First-principles data

RbSnI₃ (No. 161); r2SCAN+rVV10 with independent particles and HSE06's gap, at long wavelengths; long-wave birefringence by independent particles: 0.049; long-wave refractive index by independent particles: 2.54